Crystal; Case; Theory; Remark; d_avg of the bonds involved in the stretching mode [Å]
α-cristobalite SiO2(101) with 4.9 single silanols per nm²; "band of the Hf-O stretch of O bonded to C and Hf (mixed with the bend of OH bonded to Hf and Si; one mode per cell) at the reacting site after the step O-HfCl3* + MeOH → O-HfCl2(OMe)* + HCl (earlier: HfCl4 binds at O-H and loses Cl as HCl), 1.6 nm² cell"; rev-vdW-DF2; the product may have lower forms; 1.944
otherwise H-saturated Si(110) surface; band of the Ge-Si stretch of SiH2 bonded to Cl and Ge (one mode per cell) at the reacting site before the step SiH2Cl* → SiH* + HCl(g) (at two bonded surface atoms (Ge-SiH2Cl and Ge-H)), 1.3 nm² cell; DFT-PBEsol; -; 2.390
β-Si3N4(0001) with 6.0 OH/nm² and 6.0 NH/nm²; band of the O-H stretch of OH bonded to Si (one mode per cell) at the reacting site after the step O-H* + HfCl4 → O-HfCl3* + HCl, 1.5 nm² cell; HSE06-D3(BJ); the product may have lower forms; 0.959